Calculated properties

| compound | space group | system | theory | result |
|---|---|---|---|---|
| scandium indium aluminum nitride (ScInAl2N4) | C2/m, #12 | - | PET-OMat-S (machine-learned potential) | lowest zone-center optical phonon frequency (negative if imaginary) 162.2 cm^-1; average lattice thermal conductivity at 300 K 10.14 W m⁻¹ K⁻¹; Tr(κL)/3 at 300 K with zero isotopic mass variance 10.15 W m⁻¹ K⁻¹ |
| molybdenum nitride (Mo3N) | P6322, #182 | - | DFT (PBEsol) | lowest zone-center optical phonon frequency (negative if imaginary) 127.5 cm^-1 |
| palladium dioxide | R-3m, #166 | constrained to the NiO2 lattice | r2SCAN+D3(BJ) | lowest zone-center optical phonon frequency (negative if imaginary) 550.9 cm^-1 |
| intermetallic Ta3Nb4 | I4/mmm, #139 | biaxially strained by -0.8% in the (001) plane | r2SCAN meta-GGA | lowest zone-center optical phonon frequency (negative if imaginary) 37.61 cm^-1 |
| Pb3CdSnS5 | R3m | - | DFT (PBEsol) | lowest zone-center optical phonon frequency (negative if imaginary) 35.91 cm^-1 |
| rutile-type ruthenium dioxide | - | biaxially strained by +3% in the (110) plane | HSE06 hybrid DFT | lowest zone-center optical phonon frequency (negative if imaginary) 201.0 cm^-1 |
| iron zinc germanide (Fe6ZnGe) | P4/mmm, #123 | - | DFT (PBEsol) | lowest zone-center optical phonon frequency (negative if imaginary) 157.1 cm^-1 |
| intermetallic AgCu2AuSn2 | I4mm, #107 | [110], [001] shear strain component = +1.8% | DFT (PBEsol) | lowest zone-center optical phonon frequency (negative if imaginary) 47.97 cm^-1 |
| barium calcium arsenide (BaCaAs2) | P-6m2, #187 | +1% strain applied along the [1-100] axis | r2SCAN meta-GGA | lowest zone-center optical phonon frequency (negative if imaginary) 96.91 cm^-1 |
| CdAg2GeSe3Te | Cm, #8 | biaxially strained by +1.6% in the (010) plane | vdW-DF2 | lowest zone-center optical phonon frequency (negative if imaginary) 23.23 cm^-1 |
| barium magnesium oxide (Ba2MgO3) | P-3m1, #164 | - | SG4 | lowest zone-center optical phonon frequency (negative if imaginary) 43.18 cm^-1; relative permittivity εr (electronic contribution, averaged over directions) 4.480; mean long-wavelength refractive index 2.117; birefringence n∥ − n⊥ relative to the optic axis -0.005 |
| intermetallic Li3Sn | Fm-3m, #225 | at 3 GPa | BEEF-vdW | lowest zone-center optical phonon frequency (negative if imaginary) 262.8 cm^-1 |
| GaIn4PAs4 | Imm2, #44 | -2.4% strain applied along the [010] axis | DFT (PBEsol) | lowest zone-center optical phonon frequency (negative if imaginary) 41.54 cm^-1 |
| intermetallic TiIr | Cmmm, #65 | biaxially strained by -0.75% in the (001) plane | MACE-MPA-0 (machine-learned potential) | lowest zone-center optical phonon frequency (negative if imaginary) 83.44 cm^-1 |
| palladium germanide (Pd5Ge) | C2/m, #12 | constrained to the Ni5Ge lattice | MACE-MPA-0 (machine-learned potential) | lowest zone-center optical phonon frequency (negative if imaginary) 152.6 cm^-1 |
| Ti4GaSn | P-6m2 | - | HSE12s | lowest zone-center optical phonon frequency (negative if imaginary) 105.3 cm^-1 |